When a (111)-oriented surface of CsCl-type IrTm is calculated with r²SCAN, the WF is 3.6 eV.
We ran HSE on Au₂BaS₄Sn (C222₁) and found that its calculated bandgap energy is 1.7 eV.